| crystal | case | theory | remark | result |
|---|---|---|---|---|
| gaseous Fe(CO)3(NMe3) | name: tricarbonyl(trimethylamine)iron | ωB97M-V//ωB97X-D3(BJ) | spin-contaminated | weight of Fe-centered 3d orbitals in the relaxed anion's excess-electron orbital 57 %; weight of C-centered 2p orbitals in the relaxed anion's excess-electron orbital 22 %; weight of O-centered 2p orbitals in the relaxed anion's excess-electron orbital 11 %; excess-electron orbital weight outside the occupied free-atom shells (relaxed anion) 5 %; excess-electron orbital RMS radius (optimised anion) 1.7 Å |
| gaseous FeCpH(CO) | name: carbonyl(cyclopentadienyl)hydridoiron | ωB97M-V//ωB97X-D3(BJ) | - | weight of Fe-centered 3d orbitals in the relaxed anion's excess-electron orbital 86 %; weight of C-centered 2p orbitals in the relaxed anion's excess-electron orbital 7 %; weight of Fe-centered 4s orbitals in the relaxed anion's excess-electron orbital 5 %; excess-electron orbital RMS radius (optimised anion) 1.1 Å |